First-principles data

formula	symmetry	system	theory	result
RuRh5Al6	Immm	(001) surface, 18.9 Å slab	optB88-vdW	density of states within about 0.2 eV of the Fermi level 0.275 states/eV per atom
CsClF	I4/mmm	-	HISS	mean electron mass 2.07 m_e
Gd3CoAlS7	P63	-	EV93	largest spin moment on one atom 6.759 μB
K2AgAuS2	C2/m	(100) surface, 12.1 Å film	DFT-HSE06	calculated smallest direct gap 2.929 eV